Simulation summary

At the r2SCAN meta-GGA level, SrSc2S4 in Pnma, #62 (calculated at 300 K) shows a phonon frequency below which 50% of the heat is carried for a grain size of 100 nm of 85 cm⁻¹ and a phonon frequency below which 90% of the heat is carried for a grain size of 100 nm of 210 cm⁻¹.
According to r2SCAN+U, Sc3VO6 in R-3, #148 has a root-mean-square displacement of Sc along one axis at 298 K of 0.064 Å, a root-mean-square displacement of V along one axis at 298 K of 0.060 Å and a root-mean-square displacement of O along one axis at 298 K of 0.076 Å.
At the r2SCAN with spin–orbit coupling level, valence-band holes in AgCuCdSiS4 in I-4, #82 (remark: The undoped crystal's own electrons and holes change the coefficient by 10 μV/K or more up to 10¹⁸ per cm³ at 900 K, and the second set's often at heavier doping and lower temperature too. Those values hang on the gap, and on giving electrons and holes the same relaxation time. r2SCAN usually makes a gap too narrow. HSE06 gives these bands a gap of 2.10 eV) shows a maximum power factor divided by relaxation time at 300 K of 22 ×10¹⁰ W/(m K² s), a maximum power factor divided by relaxation time at 600 K of 44 ×10¹⁰ W/(m K² s) and a maximum power factor divided by relaxation time at 900 K of 51 ×10¹⁰ W/(m K² s).
According to HSE06 hybrid DFT, Ba2LaRuO6 in C2/m has a high-frequency dielectric constant of 5.00, an index of refraction of 2.24, an optical birefringence of 0.012, a reflectance in the transparent region below the gap of 0.146 and an α_el of 21.4 Å³ per formula unit.
According to r2SCAN meta-GGA, InAlF6 in R-3 has a shortest Al–F distance of 1.81 Å and a shortest In–F distance of 2.08 Å.
According to PBEsol on HSE06 bands with spin–orbit coupling, holes in CuBS2 in I-42d (remark: The power factor isn't converged with the carriers' mesh of wavevectors) has a μ_drift (300 K) of 370 cm2/V·s, a weighted carrier mobility at 300 K of 260 cm2/V·s, a diffusion coefficient D at 300 K of 9.6 cm²/s, a momentum relaxation time at 300 K of 180 fs, a percent of resistivity from LA and TA phonons (rounded to the nearest 5%) of 10 and a 300 K effective mass for conductivity calculations of 0.84 mₑ.
At the r2SCAN meta-GGA level, Cu2CoSiS4 in I-42m, #121 shows a root-mean-square displacement of Cu along one axis at 0 K of 0.051 Å, a root-mean-square displacement of Co along one axis at 0 K of 0.046 Å, a root-mean-square displacement of Si along one axis at 0 K of 0.047 Å and a root-mean-square displacement of S along one axis at 0 K of 0.048 Å.
At the HSE06 with spin–orbit coupling level, valence-band holes in MoS2 in P63/mmc, #194 shows a S at carrier concentration 1e+18 cm⁻³ and T = 900 K of 630 μV K⁻¹, a S at carrier concentration 1e+19 cm⁻³ and T = 900 K of 432 μV K⁻¹, a S at carrier concentration 1e+20 cm⁻³ and T = 900 K of 243 μV K⁻¹ and a S at carrier concentration 1e+21 cm⁻³ and T = 900 K of 124 μV K⁻¹.
According to r2SCAN+rVV10, NaC6O2Br4 in P21/c, #14 (calculated at 300 K) has a cubic-to-harmonic force ratio in percent at classical thermal displacements of 12, a four-phonon share of heat-carrying phonon scattering in per cent of 15 and a coherence contribution to lattice thermal conductivity in percent of 16.
According to r2SCAN meta-GGA, La4O4Se2S in Amm2 (remark: signs depend on the cell's orientation) has a Pockels coefficient r13 of 8.83 pm/V, a Pockels coefficient r51 of 8.70 pm/V, a Pockels coefficient r33 of 1.14 pm/V, a Pockels coefficient r42 of -0.36 pm/V and a Pockels coefficient r23 of -0.21 pm/V.
According to r2SCAN with spin–orbit coupling, electrons in Cd3ZnSe4 in P-43m has a S at carrier concentration 1e+18 cm⁻³ and T = 600 K of -301 μV K⁻¹ and a S at carrier concentration 1e+19 cm⁻³ and T = 600 K of -130 μV K⁻¹.
At the r2SCAN with spin–orbit coupling level, valence-band holes in langasite-type Ba3Zn3(TeO6)(PO4)2 shows a S at carrier concentration 1e+18 cm⁻³ and T = 900 K of 792 μV K⁻¹, a S at carrier concentration 1e+19 cm⁻³ and T = 900 K of 594 μV K⁻¹, a S at carrier concentration 1e+20 cm⁻³ and T = 900 K of 396 μV K⁻¹ and a S at carrier concentration 1e+21 cm⁻³ and T = 900 K of 198 μV K⁻¹.
According to r2SCAN with spin–orbit coupling, valence-band holes in AgMg2AlS4 in I-42m, #121 has a S at carrier concentration 1e+18 cm⁻³ and T = 900 K of 816 μV K⁻¹, a S at carrier concentration 1e+19 cm⁻³ and T = 900 K of 618 μV K⁻¹, a S at carrier concentration 1e+20 cm⁻³ and T = 900 K of 420 μV K⁻¹ and a S at carrier concentration 1e+21 cm⁻³ and T = 900 K of 222 μV K⁻¹.
At the HSE06 with spin–orbit coupling level, holes in CaHf(PO4)2 in C2/m shows a S at carrier concentration 1e+18 cm⁻³ and T = 600 K of 800 μV K⁻¹, a S at carrier concentration 1e+19 cm⁻³ and T = 600 K of 601 μV K⁻¹, a S at carrier concentration 1e+20 cm⁻³ and T = 600 K of 403 μV K⁻¹ and a S at carrier concentration 1e+21 cm⁻³ and T = 600 K of 201 μV K⁻¹.
At the r2SCAN with spin–orbit coupling level, electrons in luzonite-type In3GaAs4 in P-43m (remark: The undoped crystal's own electrons and holes change the coefficient by 10 μV/K or more up to 10¹⁸ per cm³ at 600 K and up to 10¹⁸ at 900 K, and the second set's often at heavier doping and lower temperature too. Those values hang on the gap, and on giving electrons and holes the same relaxation time. r2SCAN usually makes a gap too narrow. HSE06 gives these bands a gap of 0.48 eV) shows a S at carrier concentration 1e+18 cm⁻³ and T = 900 K of -111 μV K⁻¹ and a S at carrier concentration 1e+19 cm⁻³ and T = 900 K of -101 μV K⁻¹.
According to r2SCAN meta-GGA, CN in Pnnm has a maximum phonon frequency of 1414 cm⁻¹, a highest LO phonon frequency at Γ of 1413 cm⁻¹, a mean phonon frequency of 894 cm⁻¹, a Θ_D from the first moment of the phonon DOS of 1715 K, a widest phononic band gap of 0 cm⁻¹ and a ZPVE of 166.2 meV per atom.
At the r2SCAN+U level, NaCl-type CeO shows an average volume per atom of 16.2 Å³/atom.
According to HSE06 with spin–orbit coupling, electrons in BaCaZr2O6 in Imm2 has a S at carrier concentration 1e+18 cm⁻³ and T = 300 K of -507 μV K⁻¹, a S at carrier concentration 1e+19 cm⁻³ and T = 300 K of -313 μV K⁻¹, a S at carrier concentration 1e+20 cm⁻³ and T = 300 K of -151 μV K⁻¹ and a S at carrier concentration 1e+21 cm⁻³ and T = 300 K of -73 μV K⁻¹.
According to r2SCAN with spin–orbit coupling, CB electrons in Zn2PdO4 in Imma, #74 (remark: The undoped crystal's own electrons and holes change the coefficient by 10 μV/K or more up to 10¹⁸ per cm³ at 300 K, up to 10¹⁹ at 600 K and up to 10²⁰ at 900 K, and the second set's often at heavier doping and lower temperature too. Those values hang on the gap, and on giving electrons and holes the same relaxation time. r2SCAN usually makes a gap too narrow. HSE06 gives these bands a gap of 1.53 eV) has a S at carrier concentration 1e+18 cm⁻³ and T = 900 K of -133 μV K⁻¹, a S at carrier concentration 1e+19 cm⁻³ and T = 900 K of -155 μV K⁻¹, a S at carrier concentration 1e+20 cm⁻³ and T = 900 K of -254 μV K⁻¹ and a S at carrier concentration 1e+21 cm⁻³ and T = 900 K of -160 μV K⁻¹.
At the r2SCAN meta-GGA level, LaF3 in Pmmn, #59 shows a maximum polar-mode LO frequency ω_LO of 477 cm⁻¹.
At the r2SCAN with spin–orbit coupling level, CaSc2S4 in Pnma, #62 shows a thermoelectric power of the undoped crystal at 900 K with density-of-states scattering of -338 μV K⁻¹.
At the HSE06 with spin–orbit coupling level, SbTeI in C2/m, #12 shows a carrier concentration n = p in the undoped material at 600 K of 2.6e+15 cm⁻³ and a carrier concentration n = p in the undoped material at 900 K of 1.5e+17 cm⁻³.
At the r2SCAN meta-GGA level, wurtz-stannite AgCd2GaS4 shows a maximum squared thickness-shear coupling factor of 4.1 %, a highest e_31,f under substrate clamping of 0.43 C m⁻² and a maximum piezoelectric energy-harvesting figure of merit (FOM) of 2.2 GPa.
According to r2SCAN meta-GGA, GdScS3 in Pnma, #62 has a shortest Sc–S distance of 2.54 Å and a shortest Gd–S distance of 2.76 Å.